Simulation summary

Crystal & Space group & Functional & K$_0$ [GPa] \\
\hline
TiW$_4$Si$_{10}$ & I4/mmm, no. 139 & PET-OMat-S (machine-learned potential) & 194 \\
Cs$_3$Ag$_3$As$_2$ & R-3m, no. 166 & DFT-PBEsol & 22 \\
Sc$_3$SiSe$_2$ & Immm, no. 71 & DFT-PBEsol & 87 \\
ScAgAs$_2$ & P4/nmm, no. 129 & DFT-PBEsol & 99 \\
NaSnF2Cl & P21/m & DFT-PBEsol & 25 \\
V$_{16}$ON & Cmmm, no. 65 & hybrid DFT (HSE06) & 229 \\
LaCo$_2$Zn$_5$ & Immm, no. 71 & DFT-PBEsol & 88 \\
Mo3Co & Pm-3n & DFT-PBEsol & 272 \\